Computed values

Task: estimate the PBE0 result for a Mg-on-Zr substitution next to a Ti-on-Zr substitution (Mg$_{Zr}$–Ti$_{Zr}$) in baddeleyite (ZrO$_{2}$).
Answer: E(0/2-) - E$_{VBM}$ 1.73 eV and E(2-/3-) - E$_{VBM}$ 4.64 eV

Task: estimate the r2SCAN with HSE06 band edges result for Te on As's site in FeAs4 (C2221) (site 8c at 0.18 0.19 0.62).
Answer: E(+/0) - E$_{VBM}$ 1.49 eV and E$_{CBM}$ - E(+/0) 0.01 eV

Q: What does r2SCAN with HSE06 band edges give for F on O's site in Au2O3 (Fdd2) (site 8a at 0 0 0.06)?
A: The E(+/0) - E$_{VBM}$ is 1.52 eV, the E$_{CBM}$ - E(+/0) is 0.99 eV, the E(0/-) - E$_{VBM}$ is 2.06 eV and the E$_{CBM}$ - E(0/-) is 0.46 eV.

Task: estimate the DD-RSH-CAM result for an interstitial H atom (H$_{i}$) in ordered ZnTe$_{0.25}$Se$_{0.75}$ (R3m, no. 160).
Answer: E(+/-) - E$_{VBM}$ 1.16 eV and E$_{CBM}$ - E(+/-) 0.85 eV

Q: What does HSE06 give for a C-on-N substitution (C$_{N}$) in Be$_{2}$PN$_{3}$ (Cmc2$_{1}$, no. 36) (at (0, 0.35, 0.86), Wyckoff 4a)?
A: The E(+/0) - E$_{VBM}$ is 0.29 eV, the E$_{CBM}$ - E(+/0) is 6.04 eV, the E(0/-) - E$_{VBM}$ is 1.66 eV and the E$_{CBM}$ - E(0/-) is 4.67 eV.

Q: What does r2SCAN with HSE06 band edges give for the O self-interstitial (O$_{i}$) in BaIn$_{2}$O$_{4}$ (P2$_{1}$/m, no. 11)?
A: The E(-/2-) - E$_{VBM}$ is 2.75 eV and the E$_{CBM}$ - E(-/2-) is 0.95 eV.

Task: estimate the HSE06 result for a Sn-on-Ga substitution (Sn$_{Ga}$) in Ga$_{2}$Si$_{2}$O$_{7}$ (P2$_{1}$/c, no. 14) (remark: further charges may be stable).
Answer: E(+/-) - E$_{VBM}$ 4.46 eV and E$_{CBM}$ - E(+/-) 1.37 eV

Q: What does HSE06 give for a Mn-on-Ga substitution (Mn$_{Ga}$) in Ga$_{4}$SiO$_{8}$ (C2/m, no. 12) (site multiplicity 4, Wyckoff letter i, coordinates 0.46, 0, 0.28)?
A: The E(2+/+) - E$_{VBM}$ is 0.65 eV, the E$_{CBM}$ - E(2+/+) is 3.94 eV, the E(+/0) - E$_{VBM}$ is 1.47 eV, the E$_{CBM}$ - E(+/0) is 3.12 eV, the E(0/-) - E$_{VBM}$ is 2.46 eV and the E$_{CBM}$ - E(0/-) is 2.14 eV.

Q: What does r²SCAN give for a C-on-N substitution next to a Ti-on-Si substitution (C$_{N}$–Ti$_{Si}$) in beta-Si$_{3}$N$_{4}$?
A: The E(+/0) - E$_{VBM}$ is 0.44 eV, the E(0/-) - E$_{VBM}$ is 1.05 eV and the E(-/2-) - E$_{VBM}$ is 4.33 eV.

Task: estimate the HSE06 result for a Cs-on-Tm antisite defect (Cs$_{Tm}$) in CsTmZnSe$_{3}$ (Cmcm, no. 63) (remark: further charges may be stable; 4f levels left out).
Answer: E(0/2-) - E$_{VBM}$ 1.00 eV and E$_{CBM}$ - E(0/2-) 2.06 eV

Q: What does DD-RSH-CAM give for an interstitial H atom (H$_{i}$) in corundum-type Mg$_{4}$Ta$_{2}$O$_{9}$?
A: The E(+/-) - E$_{VBM}$ is 5.33 eV and the E$_{CBM}$ - E(+/-) is 2.54 eV.

Task: estimate the r²SCAN result for a F-on-O substitution (F$_{O}$) in theta-Al$_{2}$O$_{3}$ (C2/m, no. 12).
Answer: E(+/-) - E$_{VBM}$ 5.29 eV

Task: estimate the HSE06 result for a Cl-on-O substitution (Cl$_{O}$) in tetragonal SrWO$_{4}$ (remark: further charges may be stable).
Answer: E(+/0) - E$_{VBM}$ 3.89 eV and E$_{CBM}$ - E(+/0) 2.16 eV

Task: estimate the HSE06 result for a Si-on-B substitution (Si$_{B}$) in YBO$_{2}$Se (Cmc2$_{1}$, no. 36).
Answer: E(+/0) - E$_{VBM}$ 1.63 eV, E$_{CBM}$ - E(+/0) 1.65 eV, E(0/-) - E$_{VBM}$ 1.64 eV and E$_{CBM}$ - E(0/-) 1.64 eV

Task: estimate the r2SCAN with HSE06 band edges result for a N-on-O substitution (N$_{O}$) in YScO$_{2}$Se (P2$_{1}$/m, no. 11) (on the 2e position, fractional coordinates 0.97, 0.25, 0.1) (remark: further charges may be stable).
Answer: E(+/-) - E$_{VBM}$ 0.43 eV and E$_{CBM}$ - E(+/-) 2.82 eV

Q: What does HSE06 give for a S-on-N substitution (S$_{N}$) in Ba$_{2}$MgC$_{6}$O$_{6}$N$_{6}$ (R-3, no. 148)?
A: The E(+/0) - E$_{VBM}$ is 4.08 eV, the E$_{CBM}$ - E(+/0) is 1.62 eV, the E(0/-) - E$_{VBM}$ is 4.98 eV and the E$_{CBM}$ - E(0/-) is 0.72 eV.

Task: estimate the HSE06 result for an Al-on-Sn substitution (Al$_{Sn}$) in Mg$_{4}$SnSe$_{6}$ (Cc, no. 9).
Answer: E(+/-) - E$_{VBM}$ 0.82 eV and E$_{CBM}$ - E(+/-) 1.86 eV

Task: estimate the r2SCAN+rVV10 with HSE06 band edges result for an O-on-Se substitution (O$_{Se}$) in Sr$_{2}$Si$_{2}$Se$_{5}$ (P2$_{1}$/c, no. 14) (on the 4e position, fractional coordinates 0.09, 0.08, 0.94).
Answer: E(0/2-) - E$_{VBM}$ 2.26 eV and E$_{CBM}$ - E(0/2-) 0.59 eV

Task: estimate the HSE06 result for a Li-on-Sr substitution (Li$_{Sr}$) in Sr$_{2}$SnS$_{4}$ (Ama2, no. 40) (4b site (0.25, 0.19, 0.46)).
Answer: E(+/-) - E$_{VBM}$ 0.91 eV and E$_{CBM}$ - E(+/-) 2.70 eV

Task: estimate the r2SCAN with HSE06 band edges result for a S vacancy (V$_{S}$) in BaLa$_{2}$ZnS$_{5}$ (I4/mcm, no. 140) (Wyck. 4c, x/a = 0, y/b = 0, z/c = 0) (remark: further charges may be stable).
Answer: E(2+/+) - E$_{VBM}$ 2.16 eV and E$_{CBM}$ - E(2+/+) 0.17 eV

Q: What does r2SCAN with HSE06 band edges give for a C-on-N substitution (C$_{N}$) in SrSi$_{7}$N$_{10}$ (Pc, no. 7) (at (0.63, 0.13, 0.3), Wyckoff 2a)?
A: The E(0/-) - E$_{VBM}$ is 1.78 eV and the E$_{CBM}$ - E(0/-) is 3.55 eV.

Q: What does r2SCAN with HSE06 band edges give for a Zr vacancy (V$_{Zr}$) in Zr$_{3}$GeO$_{8}$ (I-42m, no. 121) (4d site at (0, 0.5, 0.25))?
A: The E(0/-) - E$_{VBM}$ is 1.68 eV and the E$_{CBM}$ - E(0/-) is 4.04 eV.

Q: What does r2SCAN+rVV10 with HSE06 band edges give for Tm on Zn's site in MgZnSe2 (Pmc21) (remark: 4f levels left out)?
A: The E(+/0) - E$_{VBM}$ is 2.96 eV and the E$_{CBM}$ - E(+/0) is 0.04 eV.

Task: estimate the DD-RSH-CAM result for a Zn-on-S antisite defect (Zn$_{S}$) in ordered Mg$_{0.5}$Zn$_{0.5}$S (P-4m2, no. 115).
Answer: E(4+/3+) - E$_{VBM}$ 0.97 eV, E$_{CBM}$ - E(4+/3+) 3.75 eV, E(3+/2+) - E$_{VBM}$ 0.98 eV, E$_{CBM}$ - E(3+/2+) 3.73 eV, E(2+/+) - E$_{VBM}$ 2.89 eV and E$_{CBM}$ - E(2+/+) 1.82 eV